{"formula": "NaMnSi2O6", "sg": "C2/c", "xc": "HSE06", "theoretical band gap Eg [eV]": 2.93}
{"formula": "barium gallium iron selenide Ba4GaFeSe2", "sg": "#6", "xc": "HSE06", "theoretical band gap Eg [eV]": 0.00}
{"formula": "tantalum nickel sulfide Ta2NiS4", "sg": "#164", "xc": "HSE06+D3(BJ)", "theoretical band gap Eg [eV]": 0.00}
{"formula": "hafnium chromium silicide Hf2CrSi2", "sg": "#127", "xc": "SG4", "theoretical band gap Eg [eV]": 0.00}